Calculated properties

Compound, Space group, System, Functional, "d(Li–Ga) at the defect (64-atom host supercell, 1 k-point) [angstrom]", net μ_spin [Bohr magnetons]
diamond cubic Si, Fd-3m, "Ga on Si's site next to interstitial Li, charge 0, C3v symmetry", r2SCAN, 2.385, 0